First-principles data

[rev-vdW-DF2] ScCl adsorbed on Sc/Si-terminated ScSi(010) (axes c < a < b) (remark: the program warned about an electronic state): shortest Sc-Si distance (adsorbate Sc, surface Si) = 2.58 Å, shortest Sc-Sc bond length at the adsorbate/surface interface = 3.30 Å, shortest Cl-Sc distance (adsorbate Cl, surface Sc) = 2.57 Å, d(Sc–Cl) in the adsorbate = 2.45 Å